Calculated properties

An Au_{Si} center in CsCl-type ruthenium monosilicide (1 of 16 replaced) was studied in GGA-PBEsol, where its density of states within about 0.4 eV of the Fermi energy equals 0.248 states/eV per atom.
A V_{O}⁰ center (6-fold site) in potassium metaborate (R-3c) (48-atom simulation cell, with respect to the elemental phases) was studied in SevenNet-l3i5 (machine-learned potential), where its ΔEf equals 5.8 eV.
Within EV93, a (11-20) film of Ta3TiC4 (about 8 Å thick ({110} on the underlying cubic axes)) is found to have a WF of 3.3 eV.
Within r²SCAN, Zn2InAl3O8 (R-3m) is found to have a length of lattice vector a of 5.785 angstrom and a c of 14.82 angstrom.
Within r²SCAN, TiNbCo2Al2 (Pm) is found to have a V/N of 14 Å³/atom.
A Pd_{Rh} center in Y3IrRhPtZn3 (P3) (1 of 6 replaced) was studied in GGA-PBEsol, where its density of states within about 0.4 eV of the Fermi energy equals 0.554 states/eV per atom.
The (001) surface of CaGa2Al (Pnma) (5.6 Å film) was studied in HISS (remark: doubtful: it includes the strain energy of another functional's geometry), where its surface energy σ equals 0.9 J m-2.
Within HSE03, a Mn_{Cu} center in HfPt6Cu (P4/mmm) (1 of 4 replaced) is found to have a density of states within about 0.4 eV of the Fermi energy of 0.625 states/eV per atom, a near-EF spin polarization of 1.65 % and a largest single-site spin moment (m_max) of 4.425 Bohr magnetons.
Within GAM, RaPbTeO6 (P312) is found to have a me* of 0.39 m₀.
Within r²SCAN, an Al_{In} center (site 2 of 5) in In5GaP3As3 (Pm) (1 of 10 replaced) is found to have a calculated largest energy gap near the Fermi level of 0.682 eV and a calculated gap between the highest occupied and lowest unoccupied levels of 0.682 eV.
InAl3P2As2 (P-4m2) was studied in sX-LDA, where its calculated largest energy gap near the Fermi level equals 1.663 eV and its calculated gap between the highest occupied and lowest unoccupied levels equals 1.663 eV.
Within r²SCAN, Sn substituting for In (next to 2 P and 2 Sb) in In2Ga8P5Sb5 (Cm) (1 in 4) is found to have a length of lattice vector a of 34.16 angstrom, a unit-cell parameter b of 4.183 angstrom, a c of 7.206 angstrom, a mean dopant-site bond length (CN = 4) of 2.722 angstrom and a change in average atomic volume of 0.574 %.
Within HSE, MgCd5Zn6S9Se3 (Cm) (near pair) is found to have a length of lattice vector a of 6.952 angstrom, a unit-cell parameter b of 12.04 angstrom, a c of 26.70 angstrom and a minimum distance between the two magnesium atoms of 4.014 angstrom.
Ba2AuS2Br (R-3m) was studied in GW (G0W0@PBE), where its calculated band gap equals 3.8 eV.
Within SOGGA, Ca3RhCu (Pmmn) is found to have a calculated band gap of 0.0 eV.
Within r2SCAN+rVV10, the (101) facet of cobalt distannide (I4/mcm) (t_film = 4.1 Å) (remark: doubtful: it includes the strain energy of another functional's geometry) is found to have a surface energy σ of 0.9 J m-2.
A Se_{S} center (site 3 of 3) in cadmium(II) sulfide (R3m) (1 of 12 replaced) was studied in r²SCAN, where its substitution energy E_sub equals 0.2 eV.
A neutral Ag vacancy in Rb2AgBr3 (Pnma) (48-atom cell) was studied in PBE0 (remark: doubtful), where its net spin magnetization integrated over the cell equals 1 Bohr magnetons.
Cl substituting for O (site 3 of 3) in Ca3SiO5 (P63mc) (1 in 20) was studied in WC (remark: doubtful: it includes the strain energy of another functional's geometry), where its substitution energy E_sub equals 5.0 eV.
A (100)-oriented film of Mn2ZrGe2 (approximately 8 Å thick, indexed in the ordered unit cell, with Ni on the outermost Mn sites) was studied in r²SCAN, where its density of states within about 0.2 eV of the Fermi energy equals 0.647 states/eV per atom, its near-EF spin polarization equals -12.97 % and its largest single-site spin moment (m_max) equals 3.467 Bohr magnetons.
Ni3Fe2Cu3 (Cmmm) was studied in EAM (force field), where its bulk modulus K equals 131 GPa.
The (010) surface of BaSi (Pnma) (6.1 Å film) was studied in HSE, where its calculated band gap equals 0.0 eV.
The (311) facet of alpha-chromium metal (t_film = 8.9 Å) was studied in r²SCAN, where its density of states within about 0.2 eV of the Fermi energy equals 0.751 states/eV per atom.
The (100) surface of CaZnGa3 (I-4m2) (4.2 Å film) was studied in LDA (remark: doubtful: it includes the strain energy of another functional's geometry), where its surface energy σ equals 1.0 J m-2.
The (110) facet of molybdenum phosphide (I41md) (t_film = 5.6 Å) was studied in BEEF-vdW, where its WF equals 4.7 eV.
Within r2SCAN+rVV10, a V_{In}⁰ center (site 3 of 3) in In3AlN3As (Pm) (32-atom simulation cell, with respect to the elemental phases) is found to have a ΔEf of 1.8 eV.
A Ru_{Si} center (site 1 of 3) in β′-Mg9Si5 (1 of 10 replaced) was studied in HSE, where its substitution energy E_sub equals 2.0 eV.
Within SevenNet-l3i5 (machine-learned potential), a Ni_{Mn} center in MnFeSi2 (Fm-3m) (1 of 8 replaced) is found to have a substitution energy E_sub of 0.0 eV.
Within r²SCAN, the (010) facet of TiTaMo3 (Fmm2) (t_film = 9.1 Å) is found to have a WF of 4.7 eV.
Within GAM, the (110) surface of Sc4AsSe4 (I4/m) (18.0 Å film) is found to have a surface energy σ of 0.6 J m-2.
Rh6Bi3Te8Se (P1) (near pair) was studied in HSE (remark: doubtful: it includes the strain energy of another functional's geometry), where its E_int of the pair (< 0 for attraction) equals 0.044 eV.
A Zn_{Au} center (site 4 of 5) in Sr4Au5Ge3 (Cm) (1 of 15 replaced) was studied in PET-MAD-S 1.6 (machine-learned potential), where its substitution energy E_sub equals 0.6 eV.